First-principles data

With r2SCAN ΔSCF on r2SCAN+rVV10 geometries, we obtain for a surface Hf atom (bonded to 4 F and 4 O; 2.2 Å below the adsorbate-free surface's top heavy atom) beside intact adsorbed RuO4 on fluorinated monoclinic HfO2(-111) surface (18.3 F/nm²) (surface concentration Γ = 0.76 nm⁻²) (remark: its lab check passed, but had no case like this; the surface is metastable, as it has a lower form; its calibration, in a metal, may not carry over; a bond of the surface opens; less sure for a transition metal in a compound) a core-level Hf 4f7/2 binding energy (from the vacuum level of the adsorbate-free surface, calibrated to one measured line) of 24.84 eV. Calculations on the etch step (*O)2(*SiH)SiH + H2O2(g) → (*O)2SiH(OH) + *SiH(OH) (H2O2 breaking the Si-Si dimer bond; O inserted in two of its back bonds) on Si(100)-(2×1):H with one H on each dimer atom (1.18 nm² surface cell) with rev-vdW-DF2//r2SCAN+rVV10 (remark: r2SCAN+rVV10 missed its lab check on barriers; a lower path may exist; its electronic state is in doubt) yield an activation barrier (from the adsorbed state) of 0.89 eV, a transition-state energy (relative to the separated reactants) of 0.59 eV, a reverse barrier of 6.29 eV and an overall barrier (largest rise from any state to a later one) of 0.89 eV. With rev-vdW-DF2, we obtain for gaseous GaC8H20NO, the monomer of Ga2(C6H14NO)2(Me)4 (C6H14NO has SMILES CNCC(C)(C)C[O-]) (from the crystal with space group P21/c, 2 formula units per primitive cell, hypothetical packing copied from the Al analogue) a dipole moment of 4.53 D. Calculations on an N atom (bonded to 2 H and C, and to Al of the surface) of intact adsorbed aniline on bare NiAl (110) substrate (surface concentration Γ = 1.08 nm⁻²) with RPBE ΔSCF on r2SCAN+rVV10 geometries (remark: its lab check passed, but had no case like this) yield a core-level N 1s binding energy (from the Fermi level, calibrated to one measured line) of 400.50 eV. Calculations on B2 CaCd (structure optimized with r2SCAN) with r²SCAN yield a ballistic conductance per area (across the (001) plane) of 0.608 ×10¹⁵ S/m², a ballistic conductance per area (across the (110) plane) of 0.723 ×10¹⁵ S/m² and a ballistic conductance per area (across the (111) plane) of 0.781 ×10¹⁵ S/m². With HSE06 on r2SCAN+rVV10 geometries, we obtain for a freestanding (001)-oriented Hf0.5Zr0.5O2 thin film 6 cation layers thick, cut from the ferroelectric orthorhombic Pca2_1 phase (polar c axis, alternating Hf/Zr layers, bare surfaces named for the polarization before relaxation) (remark: not checked against measurements; the film left that phase as it relaxed, and what it became depends on the search) an excess energy per surface area (mean of both faces, relative to the crystal) of 1.415 J/m², an energy relative to the bulk monoclinic (P21/c) phase of 456.4 meV per cation and a vacuum level at the polarization's positive face minus that at its negative face of -0.05 eV. Calculations on a Ga atom (bonded to 5 O; 3.28 Å from the defect) at an O vacancy (charge 0; the missing O was bonded to 2 Ga and 2 Zn; nearest metals Zn at 1.6 Å, Ga at 1.6 Å, Zn at 2.2 Å, Ga at 2.3 Å and Ga at 3.2 Å) in a-Ga-Zn-O (cation ratio Ga:Zn = 5:1) with LAK on r2SCAN geometries (remark: such values missed their lab check; a learned potential made the glass) yield a quadrupole coupling C_Q of ⁷¹Ga of -22.0 MHz. Calculations on the reaction Ti(HBr)NBr* → TiNBr* + HBr* on N/Ti-terminated TiN(100) with harmonic transition-state theory on r2SCAN+rVV10//rev-vdW-DF2 (remark: the same calculation in rev-vdW-DF2 missed its lab check on barriers; freeing the products takes more than this barrier; the barrier may be far too high, as the path may not begin at the reactant's lowest pose; only an estimate, as no saddle converged; a reactant or product has no intact minimum) yield a log10 of the forward rate constant in s⁻¹ (200 °C) of 11.4, a log10 of the forward rate constant in s⁻¹ (300 °C) of 11.6 and a log10 of the forward rate constant in s⁻¹ (400 °C) of 11.7. With LC-ωPBE-D3(BJ)/SMD//B3LYP-D4, we obtain for the wet chemical oxidation of the Si-Ge bond in SiGe (cluster model Si(GeH3)2F-GeH3) by HO2⁻ in water (with 3 extra water molecules treated explicitly, 1 mol L⁻¹ etchant, oxidation via a multistep mechanism) (remark: this method missed its lab check; no saddle was found, so a constrained structure stands in for it) a Gibbs energy of the first transition state relative to the separated reactants (Si-O forms, 25 °C) of 30.0 kJ/mol. With HSE06 on r2SCAN geometries, we obtain for an additional aluminum atom in the amorphous SrTiO3 matrix (charge: +3, configurational average over supercells) (remark: not checked against measurements; a learned potential made the glass; a lower path may be missing) a barrier to migrate 10 Å from its lowest site of 2.80 eV. With optB88-vdW//r2SCAN+rVV10, we obtain for tricarbonyl(trimethylenemethane)ruthenium adsorbed on a full inhibitor layer of 1-hexyne (bound by BuCCH → C6H9* + ½ H2; 6.1 per nm²) on clean Cu(111) surface (1.48 nm² supercell) (remark: not checked against measurements) a molecular adsorption energy (negative if bound) of -0.38 eV. Calculations on gaseous NI (name: nitrogen monoiodide) with ωB97M-V//ωB97X-D3(BJ) yield a I 5p share of the extra electron's orbital in the fragmented anion of 96 % and a root-mean-square radius of the extra electron's orbital in the fragmented anion of 1.6 Å.